DFT results

formula & symmetry & system & theory & result & observed \\
\hline
CuNi3In2 & P-6m2 & -0.5% biaxial strain in the (0001) plane & DFT-PBE & computed band gap 0.00 eV & - \\
ScRuP & #189 & +2% (0001) biaxial strain & DFT (LDA) & density of electronic states g(E) within roughly 0.2 eV on either side of the Fermi level 0.361 states/eV per atom & - \\
Fe & I4/mmm & - & DFT (LDA) & density of electronic states g(E) within roughly 0.4 eV on either side of the Fermi level 1.298 states/eV per atom; largest local spin magnetic moment μ_spin 1.407 μB & Fe (γ, Fm-3m): ordered moment = 0.7 μB (for Fe, neutron diffraction) \\
TaNbGe₂Si₄ & #47 & at p = 2.5 GPa & DFT (LDA) & density of electronic states g(E) within roughly 0.2 eV on either side of the Fermi level 0.396 states/eV per atom & - \\
RbO₃Cl & #11 & lattice fixed to that of KO₃Cl & HSE06@PBE & computed band gap 7.16 eV & - \\
VNbO4 & Pc & +0.8% biaxial strain in the (001) plane & DFT-r2SCAN & net magnetic moment μ 0.33 μ_B/atom & - \\
Ir₂Ni₂SiGe₃ & #6 & +2% (001) biaxial strain & DFT-PBEsol & lattice constant a 5.528 Å; cell length b 3.533 Å; unit-cell edge length c 5.829 Å; density 10.91 g/cm³; average nearest-neighbor distance ⟨d_NN⟩ 2.378 Å; minimum first-shell distance around Ge 2.370 Å & - \\
SrNbO3 & I4/mcm & - & DFT-PBEsol & density of electronic states g(E) within roughly 0.2 eV on either side of the Fermi level 0.261 states/eV per atom; energy relative to the Pm3̄m phase -6.38 meV atom⁻¹ & - \\